1. Mg4Ta3MnN8 in R-3m: MS1 near-Fermi-level density of states (DOS, window half-width ≈ 0.4 eV) 0.314 states/eV per atom, spin polarization near EF -44.99 %, maximum site-projected spin moment 1.371 Bohr magnetons
2. Br16 Cl2 Cs6 Ti3 Tl3 in I4mm, #107, far configuration: PET-OMat-S (machine-learned potential) energy of the pair relative to the two isolated defects -0.003 eV
3. Li1 Na1 S4 V2 in P3̄m1, #164: GW (G0W0@r²SCAN) theoretical energy gap 0.83 eV
4. Cl6 Li2 Rb1 Y1 in R3̄, #148: MACE-MPA-0 (machine-learned potential) Hill shear modulus 6.74 GPa, E_VRH 17.33 GPa, C11 28.58 GPa, C12 8.69 GPa, C13 6.53 GPa, C33 21.45 GPa
5. Au1 Ga1 Zn2 in P4/mmm, #123: PET-MAD-S 1.6 (machine-learned potential) volume per atom 16.0 A^3/atom
6. Al1 Ga7 N5 P3 in Pm, #6: r²SCAN lattice parameter along the a axis 5.636 Å, b-axis lattice constant 3.417 Å, unit-cell parameter c 11.89 Å
7. Al3 Ti2 in I4/mmm, #139: GGA-PBEsol (remark: without LO-TO splitting) highest phonon wavenumber at q = 0 (without LO–TO splitting) 291 1/cm
8. Cu7 In6 in R3̄m, #166, Zn(In) (16-fold site), 1/24 substitution: r²SCAN+SOC near-Fermi-level density of states (DOS, window half-width ≈ 0.4 eV) 0.320 states/eV per atom
9. As1 Ba3 Sr1 in R3̄m, #166, Rb(Ba), 1/21 substitution: GGA-PBEsol near-Fermi-level density of states (DOS, window half-width ≈ 0.4 eV) 1.183 states/eV per atom
10. MgMoN2 in P63/mmc, Ru substituting for Mg, 1 in 8: r²SCAN lattice parameter along the a axis 2.904 Å, unit-cell parameter c 10.63 Å, average distance from the dopant site to its 6 nearest neighbors 2.173 Å, volume change per atom 0.618 %
11. Hf2TiTaN in P4/mmm, Zr substituting for Hf, 1 in 12: optPBE-vdW near-Fermi-level density of states (DOS, window half-width ≈ 0.4 eV) 0.765 states/eV per atom
12. Al2 Sc1 in P6/mmm, #191, (112̄0)-oriented surface, t_film = 11.1 Å: DFT-LDA (remark: doubtful: it includes the strain energy of another functional's geometry) E_surf 1.54 J m⁻²